Q: What does DFT (PBE) give for N6Sc5Y (space group C2/m)?
A: The lowest optical phonon at the zone centre (negative if imaginary) is 172.4 cm⁻¹.

Task: estimate the MACE-MPA-0 (machine-learned potential) result for CoFeNi (space group Imm2).
Answer: lowest optical phonon at the zone centre (negative if imaginary) 145.0 cm⁻¹

Q: What does SevenNet-0 (machine-learned potential) give for CHfN2Ti2 (space group Imm2)?
A: The lowest optical phonon at the zone centre (negative if imaginary) is 127.1 cm⁻¹.

Task: estimate the DFT (PBE) result for BrClCsTl (space group P4mm).
Answer: lowest optical phonon at the zone centre (negative if imaginary) 22.07 cm⁻¹ and mean electronic relative permittivity 3.186

Task: estimate the DFT (PBE) result for AlAsBiIn (space group R3m).
Answer: lowest optical phonon at the zone centre (negative if imaginary) 37.89 cm⁻¹

Task: estimate the MACE-MPA-0 (machine-learned potential) result for Nb2W3 (space group Fmmm).
Answer: lowest optical phonon at the zone centre (negative if imaginary) 62.36 cm⁻¹

Q: What does DFT (PBE) give for AlCo2Nb (space group P4/mmm)?
A: The lowest optical phonon at the zone centre (negative if imaginary) is 162.3 cm⁻¹.

Task: estimate the PET-OMat-S+D3(BJ) (machine-learned potential) result for AsBrCd2 (space group R3m).
Answer: lowest optical phonon at the zone centre (negative if imaginary) 29.40 cm⁻¹